| Crystal | Symmetry | Case | Theory | Remark | ΔE relative to the C2 configuration [meV per atom] |
|---|---|---|---|---|---|
| Ag2 Al2 S1 Te3 | #7 | P1 order with 42% unlike pairs | DFT-LDA | doubtful: it includes the strain energy of another functional's geometry | 11.10 |
| Mg2Cd2TeSe3 | Pm | - | WC | doubtful: it includes the strain energy of another functional's geometry | 0.530 |